Within LAK, La$_5$Pb$_3$P [P6$_3$/mcm] (DFT-r2SCAN optimised crystal structure) (remark: its Fermi surface is small, so slight doping could change this greatly) is found to have an a-axis ρ₀λ figure of merit in the constant-mean-free-path approximation of 269 ×10⁻¹⁶ Ω m², a (ρ₀λ)_c, constant mean free path of 227 ×10⁻¹⁶ Ω m² and a ratio λ/⟨σ⟩ of mean free path to direction-averaged conductivity (constant λ) of 254 ×10⁻¹⁶ Ω m². Within r²SCAN ΔSCF on r²SCAN+rVV10 geometries, a surface Si atom (bonded to 3 Si, and to N of the adsorbate; 0.3 Å below the adsorbate-free surface's top heavy atom; one of 2 alike) beside reacted N2H4 (split into 2 × NH2 (on Si)) on bare Si(100) p(2×2) surface with tilted dimers (adsorption density 0.85 nm⁻²) (remark: other products may be lower) is found to have a Si 2p3/2 BE (vs. E$_{vac}$ of the adsorbate-free surface, one-point calibration to experiment) of 104.67 eV, a XPS chemical shift of Si 2p3/2 from the substrate component of 0.42 eV, a Si 2p3/2 XPS shift due to initial-state effects, measured from the substrate's own peak of 0.07 eV and a final-state contribution to the Si 2p3/2 core-level shift relative to the substrate peak of 0.35 eV. A Zn atom (bonded to 4 O at 1.94 to 2.03 Å) in amorphous In-Ga-Zn oxide (In:Ga:Zn = 3:2:1) (defect-free, quenched sample 1) was studied in DFT (r2SCAN) (remark: such values missed their lab check; a learned potential made the glass), where its QCC C_Q for Zn-67 equals 17.6 MHz and its asymmetry parameter η of the electric field gradient tensor equals 0.54. Within ωB97M-V//ωB97X-D3(BJ), the product complex of the gas-phase protolysis NiCp2 + HI → NiCpI + CpH (multiplicity = 3) (remark: not checked against measurements) is found to have a ΔH_298 with respect to the isolated reactants of -45.3 kJ mol⁻¹. the transition state of hydrogen in-diffusion at the Co–Si-terminated CoSi$_2$(110) surface (H coverage 1.2 atoms/nm², between the most stable subsurface sites at depths of up to 2.15 Å and 2.15–4.3 Å) was studied in rev-vdW-DF2, where its z(H) − z(top atoms of clean surface) equals -2.45 Å, its shortest H–Co distance equals 1.58 Å, its shortest H–Si distance equals 1.72 Å and its Bader charge on H equals -0.47 e. Al,Si-codoped polar orthorhombic (Pca2_1) HfO$_2$ with Al on 6.25% and Si on 3.12% of the cation sites and compensating vacancies on 1.56% of the O sites (zero external stress, one Hf$_{29}$Al$_2$SiO$_{63}$ SQS supercell, one domain, index 1 for the long axis and 3 for the polar axis, pointing along P relative to fluorite) was studied in DFT (LDA) (remark: not checked against measurements), where its piezoelectric constant e$_{33}$ equals -1.36 C m⁻², its piezoelectric constant e$_{31}$ equals -1.24 C m⁻², its piezoelectric constant e$_{32}$ equals -1.58 C m⁻², its piezoelectric constant e$_{15}$ equals -0.31 C m⁻² and its piezoelectric constant e$_{24}$ equals 0.95 C m⁻². Within DFT (PBEsol), AuCu3-type LuGa$_3$ (DFT-r2SCAN optimised crystal structure) is found to have a Fermi velocity averaged over the Fermi surface of 9.89 ×10⁵ m/s. one Ni atom on free-standing pristine graphene, at 4% biaxial tension was studied in rev-vdW-DF2 on r²SCAN+rVV10 geometries (remark: the same calculation in r2SCAN+rVV10 missed its lab check), where its binding strength at the deepest site, measured from the isolated atom (positive if bound) equals 1.94 eV and its E$_{TS}$ (through-sheet penetration, free atom = 0) equals 3.14 eV. gaseous CFI (name: fluoroiodomethylene) was studied in ωB97M-V without VV10//ωB97X-D3(BJ), where its μ equals 0.68 D. the acidic hydrolysis of SiH$_3$-Br with H$_3$O⁺ in aqueous solution (Si–Br bond scission) (plus 3 explicit H2O, etchant conc. 1 M, proceeding associatively) was studied in ωB97M-V/SMD//B3LYP-D4 (remark: this method missed its lab check; the change with temperature is unreliable; rough, as its top isn't a saddle; probably too high, as the hydronium must stay beside the bond), where its Gibbs free energy barrier at 80 °C (largest rise from the reactants or any preceding minimum) equals 62.8 kJ mol⁻¹, its common logarithm of the transition-state theory (TST) rate per bond per second in 1 molar etchant at 80 °C equals 3.6, its Gibbs free energy barrier at 160 °C (largest rise from the reactants or any preceding minimum) equals 77.3 kJ mol⁻¹ and its common logarithm of the transition-state theory (TST) rate per bond per second in 1 molar etchant at 160 °C equals 3.6. Within scalar-relativistic MP2, an isolated pair of neutral Li and Hg atoms (lowest electronic state found, head-on collision, by centre-of-mass energy) (remark: not checked against measurements) is found to have a classical turning point at 1 eV of 2.039 Å, a classical turning point at 3 eV of 1.733 Å, a classical turning point at 10 eV of 1.373 Å, a classical turning point at 30 eV of 1.073 Å, a classical turning point at 100 eV of 0.785 Å and a classical turning point at 300 eV of 0.555 Å. A vacancy–tin defect pair (V$_\text{Ir}$–Sn$_\text{Ir}$) in fcc Ir (most stable configuration on the diffusion path) was studied in DFT (r2SCAN) (remark: the same calculation in PBEsol missed its lab check), where its algebraically smallest eigenvalue of P$_{ij}$, the elastic dipole tensor (positive if the crystal expands) equals -4.1 eV, its P$_2$, elastic dipole tensor eigenvalue with P$_1$ ≤ P$_2$ ≤ P$_3$ (positive for expansion) equals 0.1 eV and its largest eigenvalue of the defect force-dipole tensor (positive when the defect expands the lattice) equals 0.9 eV. A gold-for-carbon substitution (Au$_\text{C}$) in 4H-SiC [P6$_3$mc] (4H, hexagonal carbon site, +3 charge state, defect density 1e20 cm⁻³, electron-phonon scattering neglected) was studied in r²SCAN + T-matrix and Boltzmann transport (remark: this method missed its lab check on dopants that give free carriers; the defect's scattering is probably a little low), where its average phonon-defect scattering rate at 2 THz due to force-constant changes only equals 0.35 ns⁻¹, its average phonon-defect scattering rate at 3 THz due to force-constant changes only equals 2.2 ns⁻¹, its average phonon-defect scattering rate at 4 THz due to force-constant changes only equals 13 ns⁻¹, its average phonon-defect scattering rate at 6 THz due to force-constant changes only equals 170 ns⁻¹, its average phonon-defect scattering rate at 8 THz due to force-constant changes only equals 100 ns⁻¹ and its average phonon-defect scattering rate at 12 THz due to force-constant changes only equals 100 ns⁻¹. Within LAK on r²SCAN geometries, an In atom (bonded to 6 O; 3.63 Å from the defect) at interstitial H (charge -1; as H on metal; nearest metals Ga at 1.8 Å, In at 1.8 Å, Zn at 2.5 Å, In at 2.8 Å and Ga at 2.8 Å) in amorphous phase of In-Ga-Zn-O with 4:2:3 cation stoichiometry (remark: such values missed their lab check, which had only other elements; a learned potential made the glass; usually not the lowest form at this charge) is found to have an indium-115 quadrupolar coupling C_Q of -104 MHz. Within RPBE//rev-vdW-DF2, *SiHBr$_2$ → *SiHBr + *Br on C54-TiSi$_2$(111) (Si-terminated) (remark: the saddle has no imaginary mode on a rigid slab) is found to have a forward activation barrier from the adsorbed reactant of 0.03 eV. gaseous MnMe (name: methylmanganese) was studied in r²SCAN-D4//ωB97X-D3(BJ) (remark: a ground state's spin is unsure), where its IP_vert equals 6.70 eV. Within rev-vdW-DF2, further O atom added to Ru(0001) with an existing O coverage of 7.5 atoms nm⁻² (periodic surface cell of 1.59 square nanometres) is found to have a net QTAIM charge on the adsorbate of -0.77 e, an adsorption-induced work function shift Δφ of 0.11 eV and a top harmonic vibrational frequency of the adsorbed species of 566 cm⁻¹. A missing oxygen atom (V$_\text{O}$) in HfO$_2$ [Pca2$_1$] (charge +1, spin 1/2, on the O site with 3 Hf at a mean 2.10 Å, about C1 symmetry, nucleus: Hf with 7 O at 2.04 to 2.26 Å, 6.47 Å from the atom with the most spin) was studied in DD-PBE0 on HSE06 geometries (remark: hardly checked against measurements for such a metal; the electron may be partly the host's own; the orbital term is left out, and may be large; the isotropic part lacks core polarization), where its isotropic component of the ¹⁷⁷Hf hyperfine tensor equals 15.7 MHz and its axial hyperfine constant b of hafnium-177 with A∥ = a + 2b equals 0.51 MHz. the oxidation of the Si–Ge bond in the SiGe cluster model SiH$_2$(OH)-Ge(SiH$_3$)$_3$ by H$_2$O$_2$ in aqueous solution (stepwise oxidation mechanism, 3 additional explicit waters, etchant concentration 1 mol/L) was studied in r²SCAN-D4/SMD//B3LYP-D4 (remark: this method missed its lab check; in ωB97M-V/SMD it lies below a neighboring minimum, so is no barrier from that side), where its free energy of TS1 (Si–O formation with H transfer) relative to the isolated reactants at 25 °C equals 55.0 kJ mol⁻¹ and its Gibbs free energy of TS2 (2 H transfers) relative to the separated reactants at 25 °C equals 52.2 kJ mol⁻¹. Within transition-state theory on ωB97M-V//r²SCAN+rVV10, the reaction O-H* + SiH3Cl → O-SiH3* + HCl on amorphous Si2N2O with 1.7 NH2, 3.4 OH and 3.4 NH per nm² (1.18 nm² cell, gas at 10 Pa) (remark: r2SCAN+rVV10 missed its lab check on sticking probabilities; its edge-sharing tetrahedra may be unusually reactive; one patch of a glass that a learned potential made; the slab has a lower form; with estimated vibrations) is found to have an Arrhenius parameter E$_a$ for the rate constant from the adsorbed state at 250 °C of 0.69 eV, a decadic logarithm of the rate coefficient in s⁻¹ for reaction out of the adsorbed state at 250 °C of 5.2, a log10 of the reverse rate constant in s⁻¹ at 250 °C of 6.8 and a log10 of the reactive sticking coefficient at 250 °C of -6.9. Ta at the coincidence boundary between Ru (0001) and TiN (001) (one solute atom per 1.01 nm², with TiN strained 3.1% and -0.2% to fit a 16:11 surface-cell match at 4.3° rotation) was studied in DFT (r2SCAN) (remark: not checked against measurements; an idealized interface, with no sites tried inside the TiN), where its segregation energy at the most stable site, relative to a substitutional site in bulk Ru (negative = favorable segregation) equals -0.63 eV. Within DFT (PBEsol), a cluster of 6 molybdenum atoms on the (0001) face of α-Al$_2$O$_3$ fluorinated with 15.3 bridging fluorine atoms per square nanometer (minimum-energy configuration found, non-reacted with the surface) (remark: the same calculation in r2SCAN+rVV10 missed its lab check; rests on an intact structure that is metastable against reacting with the surface) is found to have an E_(N−1) + E$_1$ − E$_N$ (adsorbed clusters and isolated adatom) of 5.54 eV. Within hybrid DFT (HSE06), vacancy-compensated Sc-doped HfO$_2$ (monoclinic, P21/c) with 12.5% Sc on cation sites and 3.12% vacancies on O sites (stress-free, Hf$_{28}$Sc$_4$O$_{62}$ SQS supercell, one configuration) (remark: not checked against measurements) is found to have a calculated bandgap energy (counting any defect levels) of 5.12 eV. A Zn atom (neighbours O at 1.96, 1.96 and 1.99 Å; nearest metal Zn at 2.95 Å; 1.91 Å from the defect) with the most spin in its sphere at an O vacancy (charge +1; the missing O was bonded to 2 Ga and 1 Zn; nearest metals Zn at 1.9 Å, Ga at 2.1 Å, Ga at 2.3 Å, Ga at 3.2 Å and Zn at 3.2 Å) in amorphous Ga-Zn-O with Ga:Zn = 1:1 was studied in LAK on r²SCAN geometries (remark: not checked against measurements; a learned potential made the glass; it may ionize in a larger cell; the isotropic part lacks core polarization; this form is never the stable one in HSE06), where its isotropic part of the ⁶⁷Zn hyperfine interaction equals 447 MHz, its smallest-magnitude ⁶⁷Zn A-tensor principal component equals 437 MHz, its intermediate-magnitude principal component of the zinc-67 hyperfine interaction equals 437 MHz and its largest-magnitude ⁶⁷Zn A-tensor principal component equals 467 MHz.